With BEEF-vdW, we obtain for Li₃ClI₂ (1 0 0) [Imm2] (film thickness 4.3 Å) an ionization potential of 7.05 eV.